DFT results

Ag<sub>2</sub>RuSc<sub>3</sub> (P4/mmm), [001] axis strained uniaxially by +2% | LAK | N(E) within ~0.2 eV of E<sub>F</sub>: 0.667 states/eV per atom | strain energy per atom: 1.957 meV per atom | σ<sub>uniaxial</sub> (tensile > 0): 1.235 GPa
francium sodium iodide FrNa3I4 (#65) | PBEsol+SOC (remark: doubtful: it includes the strain energy of another functional's geometry) | E<sub>f</sub>: -1.39 eV per atom